Simulation summary

InGaZnO₄ (amorphous, quench rate = 3 K/ps), O atom (bonded to 2 In, 1 Ga and 1 Zn; to 1 In, 1 Ga and 1 Zn without the defect; 3.32 Å from the defect) at an O vacancy holding one H (charge -1; as H on metal; the missing O was bonded to 2 In and 1 Zn; nearest metals Zn at 1.4 Å, Ga at 1.5 Å, In at 2.4 Å, Zn at 2.9 Å and Zn at 3.5 Å) by HSE06 on r2SCAN geometries (remark: such values missed their lab check; a learned potential made the glass; metals trap two of the electrons, and in HSE06 such forms are almost never as stable as charge +1; the sign means little, as η is near 1) => oxygen-17 quadrupolar coupling C_Q 2.33 MHz
amorphous InGaZnO_x (In/Ga/Zn molar ratio 2/2/1), O atom (bonded to 3 In and 1 Zn at 2.10 to 2.19 Å), defect-free, melt-quenched sample 8 by r2SCAN with semicore states (remark: such values missed their lab check; a learned potential made the glass) => oxygen-17 quadrupolar coupling C_Q 1.45 MHz
amorphous In-Ga-Zn oxide (In:Ga:Zn = 1:2:1), O atom (bonded to 1 In, 1 Ga and 1 Zn; 3.73 Å from the defect) at interstitial H (charge +1; as a hydroxyl; nearest metals Ga at 2.4 Å, Ga at 2.4 Å, Zn at 2.4 Å, Ga at 2.7 Å and Zn at 2.8 Å) by r2SCAN (remark: such values missed their lab check; a learned potential made the glass) => oxygen-17 quadrupolar coupling C_Q 5.61 MHz, EFG asymmetry parameter η 0.39
amorphous indium gallium oxide with an atomic In:Ga ratio of 1:1, O atom (bonded to 4 In and 1 Ga at 2.19 to 2.36 Å), defect-free, melt-quenched sample 3 by HSE06 on r2SCAN geometries (remark: such values missed their lab check; a learned potential made the glass) => oxygen-17 quadrupolar coupling C_Q -1.94 MHz
amorphous-phase Ga₂O₃, O atom (bonded to 3 Ga at 1.89 to 1.94 Å) (the higher in coupling of 2 such), defect-free, melt-quenched sample 3 by HSE06 on r2SCAN geometries (remark: such values missed their lab check; a learned potential made the glass) => oxygen-17 quadrupolar coupling C_Q 7.42 MHz
amorphous In-Ga-Zn oxide (In:Ga:Zn = 3:1:2), O atom (bonded to 4 In at 2.17 to 2.34 Å), defect-free, quenched sample 4 by LAK on r2SCAN geometries (remark: such values missed their lab check; a learned potential made the glass) => oxygen-17 quadrupolar coupling C_Q 2.08 MHz
amorphous InGaZnO_x (In/Ga/Zn molar ratio 1/1/2), O atom (bonded to 1 Ga and 2 Zn; 2.86 Å from the defect) at an O vacancy holding two H (charge 0; as two H on metals; the missing O was bonded to 2 In and 2 Zn; nearest metals Zn at 1.8 Å, In at 2.2 Å, In at 2.4 Å, Zn at 3.0 Å and Ga at 3.4 Å) by r2SCAN (remark: such values missed their lab check; a learned potential made the glass) => oxygen-17 quadrupolar coupling C_Q 5.14 MHz, EFG asymmetry parameter η 0.52
amorphous In-Ga-Zn oxide (In:Ga:Zn = 4:1:1), O atom (bonded to 4 In at 2.15 to 2.22 Å), defect-free, quenched sample 1 by HSE06 on r2SCAN geometries (remark: such values missed their lab check; a learned potential made the glass) => oxygen-17 quadrupolar coupling C_Q -1.95 MHz
amorphous InGaZnO_x (In/Ga/Zn molar ratio 3/1/1), O atom (bonded to 3 In; 3.16 Å from the defect) at an O vacancy holding one H (charge +1; as H on metal; the missing O was bonded to 2 In and 1 Ga; nearest metals Ga at 1.6 Å, In at 2.2 Å, In at 2.6 Å, In at 3.2 Å and In at 3.6 Å) by r2SCAN (remark: such values missed their lab check; a learned potential made the glass) => oxygen-17 quadrupolar coupling C_Q 3.99 MHz, EFG asymmetry parameter η 0.72
amorphous In-Ga-Zn oxide (In:Ga:Zn = 2:1:1), O atom (bonded to 3 In and 1 Ga; 3.99 Å from the defect) at interstitial H (charge -1; as a hydroxyl; nearest metals Zn at 2.4 Å, Ga at 2.9 Å, In at 2.9 Å, In at 2.9 Å and In at 3.0 Å) by r2SCAN (remark: such values missed their lab check; a learned potential made the glass; it may ionize in a larger cell; metals trap two of the electrons, and in HSE06 such forms are almost never as stable as charge +1; the sign means little, as η is near 1) => oxygen-17 quadrupolar coupling C_Q 3.31 MHz, EFG asymmetry parameter η 0.99
amorphous indium zinc oxide with an atomic In:Zn ratio of 1:3, O atom (bonded to 1 In and 3 Zn; 3.90 Å from the defect) at interstitial H (charge +1; as a hydroxyl; nearest metals Zn at 2.4 Å, Zn at 2.5 Å, Zn at 2.6 Å, In at 2.7 Å and Zn at 2.8 Å) by LAK on r2SCAN geometries (remark: such values missed their lab check; a learned potential made the glass; includes a lasting rearrangement of the glass) => oxygen-17 quadrupolar coupling C_Q 1.85 MHz
amorphous indium gallium oxide with an atomic In:Ga ratio of 3:1, O atom (bonded to 2 In and 1 Ga; to 3 In and 1 Ga without the defect; 3.62 Å from the defect) at interstitial H (charge -1; as H on metal; nearest metals In at 1.8 Å, In at 2.1 Å, In at 3.1 Å, In at 3.5 Å and In at 3.7 Å) by HSE06 on r2SCAN geometries (remark: such values missed their lab check; a learned potential made the glass; usually not the lowest form at this charge) => oxygen-17 quadrupolar coupling C_Q 4.69 MHz
amorphous In-Ga-Zn oxide (In:Ga:Zn = 4:2:3), O atom (bonded to 2 In, 1 Ga and 1 Zn at 1.87 to 2.19 Å), defect-free, quenched sample 5 by LAK on r2SCAN geometries (remark: such values missed their lab check; a learned potential made the glass) => oxygen-17 quadrupolar coupling C_Q -2.95 MHz